Simulation summary

Calculations on F at a vacancy trap on the B sublattice of HfB<sub>2</sub> (space group #191) (F coordinated by 3 Hf and 4 B) with r²SCAN+rVV10 on rescaled r²SCAN geometries (remark: not checked against measurements) yield an interstitial F–vacancy binding energy without zero-point correction (positive = attractive) of 3.25 eV and a F–vacancy binding energy (relative to interstitial F, positive for attraction, with r2SCAN ZPE correction) of 3.26 eV. With PBEsol on rescaled r²SCAN geometries, we obtain for F at a vacancy trap on the Ta sublattice of Ta<sub>4</sub>N<sub>5</sub> (space group #87) (F coordinated by 2 Ta and 3 N) (remark: not checked against measurements) an interstitial F–vacancy binding energy without zero-point correction (positive = attractive) of 1.13 eV and a F–vacancy binding energy (relative to interstitial F, positive for attraction, with r2SCAN ZPE correction) of 1.13 eV. Calculations on F trapped at a vacancy of Ti in Ti2AlN (space group P63/mmc) (F next to 1 Al and 2 Ti) with PBEsol on rescaled r²SCAN geometries (remark: not checked against measurements) yield an interstitial F–vacancy binding energy without zero-point correction (positive = attractive) of 0.92 eV and a F–vacancy binding energy (relative to interstitial F, positive for attraction, with r2SCAN ZPE correction) of 0.90 eV.